Crystal, Space group, System, Theory, Remark, Result
gas-phase dissociation AcOtBu⁻ (in loosely held pieces) → OtBu + CH3CO⁻, -, parent molecule: tert-butyl acetate, ωB97M-V//ωB97X-D3(BJ), not checked against measurements; the ion is at best metastable, energy of dissociation at 0 K 3.58 eV
OSG (SiCOH) with two methyl groups per three Si atoms (modeled as Si27C18O45H54), -, "reaction Si-CH3 + NH3 → Si-NH2 + CH4 of one molecule with one Si-CH3 bond, attack on Si bonded to 3 O and 1 C, cleaving one 1.83 Å bond to C that carries 3 H and 1 Si, at 110°, 110° and 112° to that bond, site chosen for low TS energy", r2SCAN+rVV10, this method missed its lab check on reaction energies; the glass is a bond-switching model, "Gibbs energy of reaction ΔrG (25 °C, by-product as a free gas, all partial pressures 1 bar) -0.72 eV; Gibbs energy of reaction ΔrG (400 °C, by-product as a free gas, all partial pressures 1 bar) -0.69 eV; Gibbs energy of reaction ΔrG (900 °C, by-product as a free gas, all partial pressures 1 bar) -0.65 eV"
"PhSH adsorbed on Mo(110), with half a layer of O in threefold hollows (2×1)", -, "molecular adsorption, coverage 0.89 nm⁻²", vdW-DF2, not checked against measurements, Ead (negative values indicate attraction to the surface) -0.93 eV
"freestanding HfO2 membrane with (111) faces and 5 cation layers, derived from the monoclinic P21/c polymorph", -, "surface substitution 3 O → 2 N, coverage 1 per 49 Å² on each side", r2SCAN+rVV10, not checked against measurements, diagonal component of the surface stress tensor along the 7.26 Å cell edge (tension positive) 4.87 N/m; in-plane surface stress normal to the 7.26 Å lattice vector (positive = tensile) 0.54 N/m; magnitude of the surface shear stress along the 7.26 Å cell edge 0.26 N/m
amorphous Ta2O5 surface carrying 4.7 × 10¹⁴ OH/cm², -, "band of the torsion of OH bonded to Ta (mixed with the Ta-O stretch of OH bonded to Ta; one mode per cell), 1.3 nm² surface cell", PBEsol, "not checked against measurements; one small patch, and a learned potential made the glass", "integrated IR absorption intensity per cell, polarised along the surface normal 2.0 km/mol"
wurtzite ZnO, P63mc, "Li on Zn's site next to a vacancy of O, in its lowest form at each charge", r2SCAN, not checked against measurements, "relaxation volume for q = +1, EF at the VBM 8.0 Å³; relaxation volume for q = +1, EF at the CBM 9.7 Å³; dE_f/dε_∥ ((001) biaxial strain, tension positive, charge state +1, EF = E_VBM) -104 meV/%; lowest slope of formation energy vs. tensile strain among defect orientations, uniaxial stress along [100], charge +1, Fermi level at the valence band maximum -30 meV/%; max. dE_f/dε over orientations (uniaxial stress ∥ [100], tensile ε > 0, q = +1, EF = E_VBM) -21 meV/%"
vacuum-separated Hf0.5Zr0.5O2 (100) slab containing 6 cation planes and constructed from the non-centrosymmetric orthorhombic structure (space group Pca2_1), -, "polar axis c, Hf and Zr in alternate planes, 1×2 cell, bare, doped with 1 Sr for Hf and 1 O vacancy per 51 Å² cell, dopants in the middle layers", r2SCAN on r2SCAN+rVV10 geometries, not checked against measurements, solution energy E_sol referenced to NaCl-type SrO and monoclinic HfO2 1.255 eV per Sr
cubic Ni3Al, Pm-3m, "chlorine trapped by the nickel vacancy, Cl coordination: 4 Ni + 4 Al", r2SCAN, "run without spin, though r2SCAN would give the crystal moments", d_min(Cl-Ni) 2.18 Å; d_min(Cl-Al) 2.71 Å; d(Cl–V_Ni) with the vacancy at the nearest ideal Ni site 0.62 Å
the reaction CHCH(O)CHCHC* → CCHCHCHO* + CH* on W(110), -, -, harmonic transition-state theory on r2SCAN+rVV10//rev-vdW-DF2, the same calculation in rev-vdW-DF2 missed its lab check on barriers, "log10 k_fwd (s⁻¹) at 200 °C 9.9; log10 k_fwd (s⁻¹) at 300 °C 10.5; log10 k_fwd (s⁻¹) at 400 °C 11.0; log10 of the site-normalized backward rate constant in s⁻¹ at unit coverages, 300 °C -0.7"
4H-SiC, P63mc, "N on C's site next to interstitial O, 4H polytype, charge +1, on the C site with 4 Si at 1.88 to 1.90 Å, atom: N with 4 Si at 1.82 to 2.03 Å and 1 O at 2.25 Å, part of the defect", r2SCAN, -, QTAIM atomic charge of N in the ground state -2.28 e
gas-phase dissociative electron attachment e⁻ + SnH3(SiMe3) → SnH3 + SiMe3⁻, -, -, B2GP-PLYP-D3(BJ)//ωB97X-D3(BJ), not checked against measurements, thermodynamic threshold energy at 0 K 2.22 eV
Zn at the (10-13)[1-210] symmetric tilt grain boundary in hcp Ru, -, one solute atom per 0.67 nm², PBEsol, the same calculation in r2SCAN missed its lab check, "solute binding energy at the most stable site relative to a substitutional site in bulk Ru, negative if bound -0.67 eV"